Calculated properties

YBi3O6 (I-42m) by DFT-r2SCAN → rigidity modulus 34 GPa, Young's modulus 86 GPa
orthorhombic RbK2GaO(O2)2 (Cmc2_1) by DFT-r2SCAN → rigidity modulus 21 GPa, Young's modulus 55 GPa